First-principles data

| compound | system | method | remark | isotropic part of the ¹⁷O hyperfine tensor [MHz] | anisotropic part b of the ¹⁷O hyperfine interaction (A∥ = a_iso + 2b) [MHz] |
|---|---|---|---|---|---|
| alpha-quartz silicon(IV) oxide | N(O)–Cu(i) complex, charge +1, spin 1/2, about C1 symmetry, nucleus: O with 2 Si at 1.64 to 1.67 Å and 1 Cu at 2.20 Å, 2.2 Å from the atom with the most spin | r2SCAN on HSE06 geometries | in a test radical the isotropic part was over 25% off the all-electron value | -27.9 | -5.35 |